DFT results

r2SCAN+rVV10 run on a-SiO2 slab with 4.1 surface OH per nm², reaction O-[C5H13O2Si]* + Ru(EtCp)(dmpd) → O-Ru(EtCp)* + [C5H13O2Si]dmpd (Ru(EtCp)(dmpd) = (2,4-dimethylpentadienyl)(ethylcyclopentadienyl)ruthenium) at a full inhibitor layer of trimethoxy(propyl)silane (bound by Si(nPr)(OMe)3 + H* → SiC5H13O2* + CH4O; 2.8 per nm²), in-plane cell area 1.45 nm² (remark: not checked against measurements; a structure isn't fully relaxed; from a constrained structure, not a true saddle; one patch of a glass that a learned potential made; the slab has a lower form) finished: transition-state energy referenced to the reactants at infinite separation = 4.86 eV, reaction barrier from the adsorbed state = 5.50 eV